With r2SCAN, we obtain for an O-decorated regular Si-Si bond near the SiO2/Si(001) interface (d_int = 0.2 Å (in a-SiO2, from interface #2)) (remark: one site in one model; shallow levels aren't counted) a charge state of lowest formation energy over the whole Si band gap of 0.00 e.
With TASK, we obtain for near-interface V_O in a HfO2/SiO2/Si(001) heterostructure (0.4 Å into amorphous SiO2 from interface 3 (second SiO2/HfO2 interface), site bonded to 2 Hf and 1 Si) (remark: one site in one model; shallow levels aren't counted) a charge state of lowest formation energy over the whole Si band gap of 0.00 e.
With HSE06, we obtain for interstitial oxygen near the interface between HfO2 and Si(001) (0.7 Å into the Si from interface 1, the upper (001) face of Si against HfO2, bonded to 2 Hf + 1 Si at charge 0, bonded to 3 Hf at charge -2) (remark: one site in one model; shallow levels aren't counted; the defect moves or rebonds away from this site) a charge state of lowest formation energy over the whole Si band gap of 0.00 e.